{"compound": "Cs2NaAmCl6", "space_group": "Fm-3m", "method": "r²SCAN+rVV10", "magnitude of ms(Am) with SOC [μ_B]": 5.52, "net spin moment with SOC [μB per formula unit]": 5.83}
{"compound": "Tl2Sc2US6", "space_group": "C2/m", "method": "r²SCAN+rVV10", "magnitude of ms(U) with SOC [μ_B]": 1.73}
{"compound": "FeIn2Te4", "space_group": "I-42m", "method": "r²SCAN+rVV10", "magnitude of ms(Fe) with SOC [μ_B]": 3.34}
{"compound": "Hf8Ti2FeSb5", "space_group": "I422", "method": "DFT-r2SCAN", "magnitude of ms(Fe) with SOC [μ_B]": 2.53, "net spin moment with SOC [μB per formula unit]": 2.20}
{"compound": "TiTaZn2", "space_group": "P4mm", "method": "DFT-r2SCAN", "magnitude of ms(Ti) with SOC [μ_B]": 0.62, "net spin moment with SOC [μB per formula unit]": 0.77}
{"compound": "TlFe2AuI8", "space_group": "C2/m", "method": "r²SCAN+U+rVV10", "magnitude of ms(Fe) with SOC [μ_B]": 3.73}
{"compound": "Sc3Ni8Au", "space_group": "R3m", "method": "DFT-r2SCAN", "magnitude of ms(Ni) with SOC [μ_B]": 0.20, "net spin moment with SOC [μB per formula unit]": 1.18}
{"compound": "K2PbMnBr6", "space_group": "R-3", "method": "r²SCAN+U+rVV10", "magnitude of ms(Mn) with SOC [μ_B]": 4.55}
{"compound": "Mg2NiIrO6", "space_group": "P2_1/c", "method": "r²SCAN+U", "magnitude of ms(Ni) with SOC [μ_B]": 1.55, "magnitude of ms(Ir) with SOC [μ_B]": 0.98, "magnitude of ms(O) with SOC [μ_B]": 0.15, "net spin moment with SOC [μB per formula unit]": 0.81}
{"compound": "TlCrS2", "space_group": "R3m", "method": "DFT-r2SCAN", "magnitude of ms(Cr) with SOC [μ_B]": 2.82, "net spin moment with SOC [μB per formula unit]": 3.00}
{"compound": "Fe2IrCu", "space_group": "Cmmm", "method": "DFT-r2SCAN", "magnitude of ms(Fe) with SOC [μ_B]": 3.13}
{"compound": "PbPu2Cl8", "space_group": "C2/m", "method": "r²SCAN+rVV10", "magnitude of ms(Pu) with SOC [μ_B]": 4.50}
{"compound": "ScIr3B2", "space_group": "P6/mmm", "method": "DFT-r2SCAN", "magnitude of ms(Sc) with SOC [μ_B]": 0.25}
{"compound": "Cs2PaSe3", "space_group": "C2/m", "method": "r²SCAN+rVV10", "magnitude of ms(Pa) with SOC [μ_B]": 0.91}
{"compound": "Ba3Np2PuO9", "space_group": "C2/m", "method": "DFT-r2SCAN", "magnitude of ms(Np) with SOC [μ_B]": 2.39, "magnitude of ms(Pu) with SOC [μ_B]": 3.38}
{"compound": "Li4Ce3Sn4", "space_group": "Immm", "method": "DFT-r2SCAN", "magnitude of ms(Ce) with SOC [μ_B]": 1.00}